DFT results

[HSE06] V_O near the Si₄O₅N₂/Si(001) interface, 3.4 Å into the amorphous Si4O5N2 from interface 2, at a site bonded to 2 Si (remark: one site in one model; shallow levels aren't counted): charge state stable for all Fermi levels in the Si band gap = 0.00 e
[HISS] interstitial H near the interface of SiO2 on Si(001) under 1.5% biaxial compression, 0.5 Å into the amorphous SiO2 from interface 1, bonded to 1 Si at charge +1, bonded to 1 Si at charge -1 (remark: one site in one model; shallow levels aren't counted): charge state stable for all Fermi levels in the Si band gap = 1 e